DFT results

bare Ir(111), band of the antisymmetric C-H stretch of CH3 bonded to C (4 modes per cell) at the reacting site after the step ZnEt2 → ZnEt* + Et*, 1.0 nm² cell by DFT (PBEsol) (remark: the product may have lower forms) -> mean length of the stretching bonds 1.108 Å
bare MgO(100) surface, band of the antisymmetric C-H stretch of CH3 bonded to Mg and Si (mixed with the antisymmetric C-H stretch of CH3 bonded to Si; 2 modes per cell) at the reacting site after the step SiMe3(NMe2) → SiMe3* + NMe2*, 1.4 nm² per periodic cell by r2SCAN+rVV10 (remark: the product may have lower forms) -> mean length of the stretching bonds 1.096 Å, Cartesian force constant between the bond's two atoms (along the bond) 29.8 eV/Å², share of the named motion in the band 78 %
amorphous SiO2 with 4.1 OH per nm², band of the O-H stretch of OH bonded to Si (one mode per cell) at the reacting site after the step O-H* + O-HfI3* → (O)2HfI2* + HI (earlier: HfI4 binds at O-H and loses I as HI), 1.5 nm² cell by r2SCAN+rVV10 (remark: one small patch, and a learned potential made the glass; the product may have lower forms) -> mean length of the stretching bonds 0.962 Å, Cartesian force constant between the bond's two atoms (along the bond) 49.6 eV/Å²
β-Si3N4(0001) with 6.0 NH2 and 6.0 NH per nm², band of the antisymmetric N-H stretch of NH2 bonded to Hf (the lower in wavenumber of 2 such; one mode per cell) at the reacting site after the step N-H* + N-Hf(NH2)3* → (N)2Hf(NH2)2* + NH3 (earlier: HfCl4 binds at N-H and loses Cl as HCl, then NH3 replaces the grafted group's Cl with NH2, releasing HCl (three times)), 1.5 nm² cell by DFT (PBEsol) (remark: the product may have lower forms) -> mean length of the stretching bonds 1.025 Å
Ge(100)-(2×1) surface made up of H–Ge–Ge–OH dimers with all OH groups on one side of the row, band of the antisymmetric Hf-N stretch of N bonded to two C and Hf (mixed with the N-C stretch of CH2 bonded to C and N; rock of CH3 bonded to N; one mode per cell) at the reacting site after the step O-H* + Hf(NEtMe)4 → O-Hf(NEtMe)3* + HNEtMe, 1.3 nm² per periodic cell by rev-vdW-DF2 (remark: the product may have lower forms) -> mean length of the stretching bonds 2.062 Å
hydroxylated (-111) face of monoclinic-phase HfO2 with singly coordinated OH at 2.3 nm⁻² and bridging OH at 2.3 nm⁻², band of the Hf-O stretch of OH bonded to Hf (mixed with the torsion of OH bonded to Hf; one mode per cell) at the reacting site before the step O-H* + AlMe3 → O-AlMe2* + CH4, 1.3 nm² per periodic cell by r2SCAN+rVV10 -> mean length of the stretching bonds 2.037 Å, Cartesian force constant between the bond's two atoms (along the bond) 12.6 eV/Å², share of the named motion in the band 75 %
H-terminated Si(110) (apart from the reaction site), band of the Si-H stretch of SiH3 bonded to Si (the lower in wavenumber of 2 such; 2 modes per cell) at the reacting site after the step SiH3CH3(g) → SiH3* + CH3* (at two bonded surface atoms (bare Si and bare Si)), 1.3 nm² per periodic cell by rev-vdW-DF2 (remark: the product may have lower forms) -> mean length of the stretching bonds 1.499 Å
amorphous InGaZnO4 surface model (OH coverage = 6.9 nm⁻²), band of the O-H stretch of hydrogen-bonded OH bonded to Ga and In (one mode per cell) at the reacting site after the step O-H* + HfCl4 → O-HfCl3* + HCl, 1.2 nm² per periodic cell by rev-vdW-DF2 (remark: one small patch, and a learned potential made the glass; the product may have lower forms) -> mean length of the stretching bonds 1.003 Å